hybrid DFT (HSE06) run on Sc₈FeCu₂ in C2/m, (110) facet, 13.4 Å film finished: calculated band gap = 0.00 eV
hybrid DFT (HSE06) run on CaBe₂N₂ in I4/mcm, (100) facet, 8.3 Å film finished: calculated band gap = 3.03 eV
DFT (r2SCAN) run on BeZnS₂ in Cm, (010) facet, 5.4 Å film finished: calculated band gap = 2.89 eV
HISS run on LaPtGa₂, (001)-oriented film, about 9 Å thick (on the ordered crystal's own axes), with Al for the outermost Ga finished: calculated band gap = 0.00 eV
DFT-PBEsol run on Ba3SrBi4O10 in Pmc21 finished: calculated band gap = 2.23 eV
HSEsol run on Au₂In₂SnBi in R3m, (11-20) facet, 4.6 Å film finished: calculated band gap = 0.00 eV
HISS run on Ca₃InN₃ in Cmcm, (001) facet, 12.5 Å film finished: calculated band gap = 1.52 eV
hybrid DFT (HSE06) run on LiBa₂AgP₂ in P-6m2, (11-20) facet, 11.1 Å film finished: calculated band gap = 1.15 eV
GW (G0W0@PBE) run on Na₂BrCl in P4/mmm finished: calculated band gap = 7.30 eV
DFT (r2SCAN) run on Fe₂Co₅Si in Pbam, (100) facet, 7.2 Å film finished: calculated band gap = 0.00 eV
hybrid DFT (HSE06) run on Pb4SnTe5 in I4/mmm, (100) surface, 9.1 Å film finished: calculated band gap = 1.09 eV; vs lab value: Pb0.8Sn0.2Te (alloy, Fm-3m): band gap 0.21 eV (300 K, p-type, electrolyte contact, near-surface region, capacitance-voltage extrapolation)
hybrid DFT (HSE06) run on Fe3Ir, (100) film, about 8 Å thick ({0001} on the underlying hexagonal axes) finished: calculated band gap = 0.00 eV